| compound | symmetry | method | total magnetic moment per atom [μB/atom] |
|---|---|---|---|
| MoTeS | Pmma | r2SCAN+D4 | 0.00 |
| tetragonal LaRh2Ga2 | P4/nmm | r²SCAN | 0.00 |